## gaseous SnCl2(OMe2)
PBE0-D3(BJ) results
molecular dipole: 4.97 D
E(HOMO): -7.31 eV
calculated E_LUMO − E_HOMO: 5.81 eV
vibrational zero-point energy: 220.4 kJ/mol
S°_298: 424 J/(mol K)
wavenumber of the strongest IR-active mode in the harmonic approximation: 312 cm-1

## gaseous BiBr
PBE0-D3(BJ) results
remark: spin-orbit coupling is treated only roughly
molecular dipole: 2.63 D
E(HOMO): -6.16 eV
calculated E_LUMO − E_HOMO: 3.22 eV
vibrational zero-point energy: 1.4 kJ/mol
S°_298: 266 J/(mol K)
wavenumber of the strongest IR-active mode in the harmonic approximation: 227 cm-1